Computed values

At the r2SCAN ΔSCF on r2SCAN+rVV10 geometries level, an N atom (in C6H18N3Ta; bonded to 2 C and Ta; N-C 1.44 to 1.45 Å, N-Ta 2.04 Å) of the adsorbed product of the step O-H* + O-Ta(NMe2)4* → (O)2Ta(NMe2)3* + HNMe2 (earlier: Ta(NMe2)5 binds at O-H and loses NMe2 as HNMe2) on hydroxyl-terminated hexagonal La<sub>2</sub>O<sub>3</sub>(0001) with a surface OH density of 10.0 nm⁻² (adsorption density 0.83 nm⁻²) (remark: not checked against measurements; one of several forms of this termination; the surface is metastable, as it has a lower form; the product may have lower forms) shows a N 1s ΔE<sub>i</sub>, initial-state part, relative to N bonded to 2 C and Ta in gaseous Ta(NMe2)5, averaged over 5 such atoms of -0.89 eV.